At the WC level, Mg2SO (space group Cmmm) (remark: doubtful: it includes the strain energy of another functional's geometry) shows an enthalpy of mixing ΔH$_{mix}$ from the P42/mnm end members MgS and MgO of 63.08 meV per atom.